{"compound": "ZrSe2", "space_group": "P6_3mc", "system": "2D sheet, 3 layers", "method": "PET-OMAD-S+D3(BJ) (machine-learned potential)", "cleavage energy Ecl [J m⁻²]": 0.74}
{"compound": "SrCaTi2O6", "space_group": "I-42m", "system": "(100) surface, 10.8 Å film", "method": "rigid-ion Morse (force field)", "surface energy σ [J m⁻²]": 1.58}
{"compound": "LaPTe", "system": "thin (010)-oriented layer, about 8 Å thick (on the ordered crystal's own axes), with S for the outermost Te", "method": "DFT-HSE06", "computed bandgap [eV]": 0.41}
{"compound": "BaSc2As2", "space_group": "I4/mmm", "method": "DFT-r2SCAN", "volume per atom [A^3/atom]": 27.2}
{"compound": "Cr4AuGeC2", "space_group": "P-6m2", "system": "(11-20) surface, 4.3 Å film", "method": "PBEsol+DMFT", "largest long-lived d-shell local moment in the paramagnetic state [μB]": 1.151, "instantaneous d-shell moment (maximum over sites) [μB]": 2.259, "ratio of the quasiparticle effective mass to the band mass": 1.891}
{"compound": "Ba2V3O9", "space_group": "P2_1", "system": "La substitutional on Ba (La_Ba) (10-fold site), 1 in 4", "method": "DFT-PBEsol", "substitution energy [eV]": -1.42}
{"compound": "Sn2Ge5C", "space_group": "P1", "method": "DFT-HSE06", "mean density of states in a window of roughly ±0.4 eV centred on EF [states/eV per atom]": 0.032}
{"compound": "MgCdSSe", "space_group": "Cm", "method": "DFT-PBEsol", "enthalpy of formation [eV atom⁻¹]": -0.96}
{"compound": "SO3", "space_group": "P2_1/c", "system": "vanadium substitutional on S, 1 in 8", "method": "r2SCAN+rVV10", "computed largest eigenvalue gap in the neighborhood of the Fermi level [eV]": 2.510, "computed occupied-unoccupied gap [eV]": 0.885}
{"compound": "LiAgMn2Zr2S8", "space_group": "Imm2", "method": "BEEF-vdW", "remark": "not the ground state; doubtful: it includes the strain energy of another functional's geometry", "formation energy referenced to the Imma phases of LiMnZrS4 and AgMnZrS4 [meV per atom]": 0.527}
{"compound": "In3GaAl4As8", "space_group": "Pm", "system": "B substitutional on Al (BAl) (site 2 of 4), 12.5% B", "method": "DD-r2SCANH", "computed largest eigenvalue gap in the neighborhood of the Fermi level [eV]": 1.555, "computed occupied-unoccupied gap [eV]": 1.555}
{"compound": "Mg2CdZnO4", "space_group": "I-42m", "method": "MACE-MPA-0 (machine-learned potential)", "enthalpy of formation [eV atom⁻¹]": -2.05}
{"compound": "CaAu2Si2", "system": "(100) film, about 11 Å thick, with Ag for the outermost Au", "method": "DFT-PBEsol", "mean density of states in a window of roughly ±0.2 eV centred on EF [states/eV per atom]": 0.395}
{"compound": "In4NAs3", "space_group": "P2_1", "system": "neutral In vacancy defect (VIn) (site 2 of 4), 32-atom cell", "method": "DFT-PBEsol", "remark": "doubtful: the result may have an error that comes from the set-up or the analysis", "average outward displacement of the defect's nearest neighbors [Å]": 0.508}
{"compound": "La2NiSn4", "space_group": "Amm2", "system": "(110) surface, 4.8 Å film", "method": "r2SCAN+rVV10", "remark": "doubtful: it includes the strain energy of another functional's geometry", "surface energy σ [J m⁻²]": 1.13}
{"compound": "CrN", "space_group": "I4/mmm", "system": "Mn substitutional on Cr (MnCr), 1 in 16", "method": "TASK", "remark": "doubtful: the moment doesn't fit the electron count, so bands are partly filled on this k-mesh", "net magnetic moment of the simulation cell (spin only) [μB]": 0.724, "highest spin magnetic moment among all atomic sites [μB]": 3.551}